Within HSE06, a random alloy of AgIn0.233Rh0.767O2 in R-3m is found to have a computed band gap including spin-orbit coupling of 2.44 eV, a computed min. direct gap of 2.88 eV and a computed bowing constant of the band gap of 0.35 eV.
The vacancy–O complex (V<sub>N</sub>–O<sub>N</sub>) in AlN was studied in HSE06, where its M<sub>tot</sub> (q = +2) equals 0 μ_B, its M<sub>tot</sub> (q = +1) equals 1 μ_B, its M<sub>tot</sub> (q = 0) equals 0 μ_B, its M<sub>tot</sub> (q = -1) equals 1 μ_B and its M<sub>tot</sub> (q = -2) equals 0 μ_B.